First-principles data

Calculations on a (001) film of WPd4 (about 8 Å thick, with Ag for the outermost Pd) with DFT (r2SCAN) yield a density of states within about 0.2 eV of the Fermi level of 0.985 states/eV per atom. Calculations on the (110) face of Mg5Rh4Pd in P4/mmm, no. 123 (8.8 Å thick layer) with hybrid DFT (HSE06) (remark: doubtful) yield a density of states within about 0.2 eV of the Fermi level of 0.301 states/eV per atom.